DFT results

compound; symmetry; case; functional; E_CBM − E_peak for the first O K-edge XANES peak (BSE) [eV]; X-ray linear dichroism (XLD) at the oxygen K edge [Mb]
Al2(C8H22N2)(PO4)2F2; P-1; element: O, site: O4; BSE on r2SCAN; -0.2; 2.34
ZnMoO4; P2/c; element: O, site: O2; BSE on r2SCAN; 1.0; 2.11
Al4SiO8; P-1; element: O; BSE on r2SCAN; -1.7; 1.09
Y4Zr3O12; P-1; element: O, site: O3; BSE on r2SCAN; 1.0; 1.97
Nd2HgO4; C2/m; element: O, site: O4; BSE on r2SCAN; 1.6; 5.91
Sr14Nb6O29; P1; element: O; BSE on r2SCAN; 1.4; 3.16
NdMoBO6; P21/c; element: O, site: O6; BSE on r2SCAN; 2.7; 4.38